{"compound": "titanium oxide Ti8O13", "space_group": "R-3, rhombohedral", "method": "r2SCAN+U", "density [g/cm³]": 3.88, "energy above competing phases [meV/atom]": 36}
{"compound": "lithium magnesium manganese germanide LiMgMn2Ge2", "space_group": "P4mm, tetragonal", "method": "r²SCAN", "density [g/cm³]": 4.62, "energy above competing phases [meV/atom]": 27, "cohesive energy [eV/atom]": 3.19, "states at Fermi level [per eV per atom]": 0.36}